Calculated properties

## orthorhombic TaNbAsP [Imm2], uniaxial strain ∥ [100]: +2%
PBE results
maximum distance from Ta to its first-shell neighbors: 2.626 Å
⟨ε⊥⟩: -0.611 %

## orthorhombic TaPtAl₂ [Pmc2₁], uniaxial strain ∥ [001]: +1%
PBEsol results
maximum distance from Ta to its first-shell neighbors: 2.959 Å
⟨ε⊥⟩: -0.328 %

## orthorhombic TaW₂MoS₈ [Pmm2]
r2SCAN+D3(BJ) results
maximum distance from Ta to its first-shell neighbors: 2.450 Å

## ScTaB2 [Pmn21]
PBEsol results
maximum distance from Ta to its first-shell neighbors: 2.618 Å

## monoclinic Nb₄TaVC₂N₄ [Cm], uniaxial strain ∥ [100]: +1%
r2SCAN results
maximum distance from Ta to its first-shell neighbors: 2.222 Å
⟨ε⊥⟩: -0.236 %

## orthorhombic SbTaCl₈ [Cmmm], under an applied pressure of 1 GPa
PBE+D3(BJ) results
maximum distance from Ta to its first-shell neighbors: 2.384 Å
ΔV/V: -5.550 %

## Ta2O5 [C2/m], -1.5% biaxial strain in the (001) plane
LDA results
maximum distance from Ta to its first-shell neighbors: 2.129 Å
out-of-plane strain ε⊥ for the (001) orientation: 1.749 %

## orthorhombic TaTiN₂ [Imm2], +2% (010) biaxial strain
PBE results
maximum distance from Ta to its first-shell neighbors: 2.215 Å
out-of-plane strain ε⊥ for the (010) orientation: -0.573 %

## monoclinic Li₂TaNbO₆ [C2], +1% (100) biaxial strain
PBEsol results
maximum distance from Ta to its first-shell neighbors: 2.040 Å
out-of-plane strain ε⊥ for the (100) orientation: -0.042 %

## monoclinic TaTe₂ [C2/m], -0.5% (001) biaxial strain
r2SCAN+D3(BJ) results
maximum distance from Ta to its first-shell neighbors: 2.910 Å
out-of-plane strain ε⊥ for the (001) orientation: 0.171 %

## monoclinic TaWMo₂Se₈ [Cm], uniaxial strain ∥ [010]: +0.75%
PBE+D3(BJ) results
maximum distance from Ta to its first-shell neighbors: 2.568 Å
⟨ε⊥⟩: -0.136 %

## orthorhombic Ta₂VNbO₁₀ [Amm2], under an applied pressure of 5 GPa
PBE results
maximum distance from Ta to its first-shell neighbors: 2.018 Å
ΔV/V: -5.943 %